formula & case & theory & ZPE(separated products) − ZPE(initial state) [eV] \\
\hline
H-covered Ge(110) surface, apart from the reacting sites & reaction Cl* + H* → HCl(g) (recombinative desorption) at two top atoms that face each other across a trough (Ge-Cl and Ge-H), 1.36 nm² cell & r²SCAN+rVV10 & -0.06 \\